Computed values

The reaction AlI* + F* + SiI4(g) → AlI2* + SiFI3(g) at a top Al atom (originally bonded to 5 F) on (01-12) surface of α-AlF3 at its pentacoordinate site (1.92 nm² surface cell) was studied in r2SCAN+rVV10 (remark: not checked against measurements; a state may be metastable), where its energy of reaction for ligand uptake equals 0.68 eV.